Calculated properties

A Si dangling bond (backed by three Si, a model of the Pb1 centre) with added F (charge 0; 0.2 Å into the Si from the interface; nearest its centre are F at 0.8 Å, Si at 0.8 Å and Si at 2.5 Å) in a stack of (001)Si/SiO₂ structure (model no. 3) was studied in PBEsol on HSE06 geometries (remark: atoms' shifts narrowly missed their lab check; one small model of the interface), where its Si 2p ΔBE due to the defect (initial state, single atom, r = 0.8 Å from the defect centre) equals 0.91 eV, its Si 2p ΔBE due to the defect (initial state, single atom, r = 2.5 Å from the defect centre) equals -0.02 eV, its Si 2p ΔBE due to the defect (initial state, single atom, r = 2.7 Å from the defect centre) equals 0.00 eV, its Si 2p ΔBE due to the defect (initial state, single atom, r = 2.8 Å from the defect centre) equals -0.01 eV, its defect-induced O 1s XPS binding energy shift in the initial-state approximation for the one atom of the lower-valued of 2 types located 3.0 Å from the center of the defect equals -0.13 eV and its defect-induced initial-state O 1s binding-energy shift for one atom 3.0 Å from the defect center (higher-valued of 2 site types at that distance) equals 0.01 eV.

gaseous FeH2(CO) (name: carbonyldihydridoiron) was studied in ωB97M-V//ωB97X-D3(BJ), where its Fe 3d AO contribution to the excess-electron MO (optimized anion) equals 46 %, its C 2p AO contribution to the excess-electron MO (optimized anion) equals 26 %, its O 2p AO contribution to the excess-electron MO (optimized anion) equals 14 %, its H 1s AO contribution to the excess-electron MO (optimized anion) equals 10 %, its fraction of the relaxed anion's excess-electron orbital outside the occupied free-atom shells equals 4 % and its √⟨r²⟩ of the excess-electron orbital at the anion's equilibrium structure equals 1.6 Å.